Calculations on interstitial He at the (3,1) single Shockley stacking fault on the (0001) plane of hexagonal SiC (space group No. 186) (4H polytype, Zhdanov numbers counted towards the Si face, charge 0) with r2SCAN (VASP) (remark: not checked against measurements) yield a segregation energy (on the lowest site in or beside the fault, negative if bound) of -0.009 eV.

Calculations on S on Rh's site at the top of the slip by 1/6[11-2] on (111) in Rh (space group Fm-3m) with PBEsol on r2SCAN geometries (remark: not checked against measurements; a lower structure may be missing) yield a segregation energy (on the site nearest the fault plane, negative if bound) of -0.357 eV.

With RPBE on r2SCAN geometries, we obtain for substitutional Cr on the Ru sublattice at an anti-phase boundary on (110) in cubic RuAl (space group No. 221) (with a shift of 1/2[1-11], after sliding sideways from the ideal structure) (remark: not checked against measurements) a segregation energy (on the site nearest the fault plane, negative if bound) of -0.012 eV and a segregation energy (on the lowest site near the fault, negative if bound) of -0.033 eV.

With RPBE on r2SCAN geometries, we obtain for Fe replacing Au at the coherent twin interface with (111) twin plane in cubic Au (space group No. 225) (remark: not checked against measurements; an electronic state is unsure) a segregation energy (on the site nearest the fault plane, negative if bound) of 0.047 eV and a segregation energy (on the lowest site near the fault, negative if bound) of 0.012 eV.

Calculations on P replacing Ir at the coherent twin interface with (111) twin plane in cubic Ir (space group No. 225) with PBEsol on r2SCAN geometries (remark: not checked against measurements; a lower structure may be missing) yield a segregation energy (on the site nearest the fault plane, negative if bound) of -0.157 eV.

Calculations on scandium replacing gallium at the intrinsic stacking fault on the (111) plane in cubic GaSb (space group No. 216) (charge 0) with HSE06 on r2SCAN geometries (remark: not checked against measurements) yield a segregation energy (on the site nearest the fault plane, negative if bound) of -0.104 eV.

Calculations on N_O at the (10-10) IDB* inversion domain boundary in hexagonal ZnO (space group No. 186) (charge -1) with r2SCAN (remark: not checked against measurements) yield a segregation energy (on the site nearest the fault plane, negative if bound) of 0.128 eV and a segregation energy (on the lowest site near the fault, negative if bound) of -0.049 eV.

Calculations on B in place of one Mo atom 1.7 Å below the Si-terminated hexagonal MoSi2(10-11) surface (B relaxes off the site) with rev-vdW-DF2 (remark: this method missed its lab check on pure metals; reference state: metastable, as the impurity lies lower away from the site) yield a segregation energy (from the like site 4.6 Å deep, negative if this site is favored) of -1.94 eV.

Calculations on Ru replacing Mo at the peak of the γ-surface path for a 1/2[1-11] displacement on (110) in cubic Mo (space group No. 229) with RPBE on r2SCAN geometries (remark: not checked against measurements) yield a segregation energy (on the site nearest the fault plane, negative if bound) of -0.510 eV.

Calculations on the Ru(0001) slab with a single Co-for-Ru substitution at 2.1 Å depth with RPBE on rescaled rev-vdW-DF2 geometries (remark: the same calculation in rev-vdW-DF2 missed its lab check on pure metals; its moment differs between functionals, so its structure may too; reference state: a lower magnetic state may have been missed) yield a segregation energy (from the like site 4.2 Å deep, negative if this site is favored) of 0.04 eV.

Calculations on Sb replacing Te at the coherent twin interface with (111) twin plane in cubic ZnTe (space group No. 216) (a rotation twin, charge -1) with PBEsol on r2SCAN geometries (remark: not checked against measurements) yield a segregation energy (on the site nearest the fault plane, negative if bound, from the side of the polar fault on which the guest's energy is lower) of 0.012 eV and a segregation energy (on the lowest site near the fault, negative if bound, from the side of the polar fault on which the guest's energy is lower) of 0.000 eV.

With PBEsol on r2SCAN geometries, we obtain for W replacing Ta at the coherent twin interface with (112) twin plane in cubic Ta (space group No. 229) (after sliding sideways from the ideal structure) (remark: not checked against measurements) a segregation energy (on the site nearest the fault plane, negative if bound) of 0.178 eV and a segregation energy (on the lowest site near the fault, negative if bound) of 0.027 eV.

With PBEsol on rescaled r2SCAN geometries (VASP), we obtain for substitutional Cd on the Ga sublattice at an anti-phase boundary on (110) in cubic GaAs (space group No. 216) (after sliding sideways from the ideal structure, charge -1) (remark: not checked against measurements; the reference site may not be converged) a segregation energy (on the site nearest the fault plane, negative if bound) of 0.203 eV and a segregation energy (on the lowest site near the fault, negative if bound) of -0.108 eV.

With r2SCAN, we obtain for Ti replacing C at the coherent twin interface with (111) twin plane in cubic C (space group No. 227) (charge 0) (remark: not checked against measurements) a segregation energy (on the site nearest the fault plane, negative if bound) of -0.178 eV, a segregation energy (on the lowest site near the fault, negative if bound) of -0.478 eV and a change in the fault energy per 1% of sites (estimated for a dilute random solution) of -6.7 mJ/m².

With r2SCAN, we obtain for Be on Zn's site at the intrinsic stacking fault on (111) in ZnSe (space group F-43m) (charge 0) (remark: not checked against measurements) a segregation energy (on the site nearest the fault plane, negative if bound) of 0.016 eV, a segregation energy (on the lowest site near the fault, negative if bound) of 0.000 eV and a change in the fault energy per 1% of sites (estimated for a dilute random solution) of 0.1 mJ/m².

Calculations on In substituting for Hf at the I2 intrinsic stacking fault on (0001) in hexagonal Hf (space group No. 194) with PBEsol on r2SCAN geometries (remark: not checked against measurements) yield a segregation energy (on the site nearest the fault plane, negative if bound) of -0.382 eV.

Calculations on substitutional Ta on the W site at a stacking fault on the (110) plane in tetragonal WSi2 (space group No. 139) (with a shift of 1/4[1-11]) with RPBE on r2SCAN geometries (remark: not checked against measurements) yield a segregation energy (on the site nearest the fault plane, negative if bound) of -0.065 eV and a segregation energy (on the lowest site near the fault, negative if bound) of -0.107 eV.

Calculations on Mn on Ag's site at the top of the slip by 1/6[11-2] on (111) in Ag (space group Fm-3m) with RPBE on r2SCAN geometries (remark: not checked against measurements) yield a segregation energy (on the site nearest the fault plane, negative if bound) of 0.018 eV and a segregation energy (on the lowest site near the fault, negative if bound) of 0.000 eV.

With r2SCAN, we obtain for substitutional Pd on the Rh sublattice at an anti-phase boundary on (110) in cubic RhAl (space group No. 221) (with a shift of 1/2[1-11], after sliding sideways from the ideal structure) (remark: not checked against measurements) a segregation energy (on the site nearest the fault plane, negative if bound) of -0.713 eV.

Calculations on As on N's site at the prismatic stacking fault on (11-20) in AlN (space group P63mc) (with a shift of 1/2[1-101], charge 0) with HSE06 on r2SCAN geometries (remark: not checked against measurements) yield a segregation energy (on the site nearest the fault plane, negative if bound) of -0.762 eV.

Calculations on the Si-terminated IrSi(011) slab with Mg substituted at one Si site 2.7 Å below the surface (axes b < a < c) with rev-vdW-DF2 (remark: this method missed its lab check on pure metals; reference state: a whole plane shifted sideways, so it may depend on the slab's size) yield a segregation energy (from the like site 4.5 Å deep, negative if this site is favored) of -0.33 eV.

Calculations on carbon interstitial at a coherent twin boundary (CTB) lying on (111) in cubic Cu (space group No. 225) with r2SCAN (remark: not checked against measurements) yield a segregation energy (on the lowest site in the fault, negative if bound) of -0.107 eV.

Calculations on the Ti(0001) slab with a single Hf-for-Ti substitution at 2.2 Å depth with r2SCAN+rVV10 on rescaled rev-vdW-DF2 geometries (remark: the same calculation in rev-vdW-DF2 missed its lab check on pure metals; magnetic, but relaxed without spin; reference state: magnetic, but relaxed without spin) yield a segregation energy (from the like site 4.5 Å deep, negative if this site is favored) of 0.05 eV.

With HSE06 on r2SCAN geometries (VASP), we obtain for Tl on Ga's site at the coherent twin boundary on (111) in GaP (space group F-43m) (a rotation twin, charge 0) (remark: not checked against measurements) a segregation energy (on the site nearest the fault plane, negative if bound) of -0.033 eV.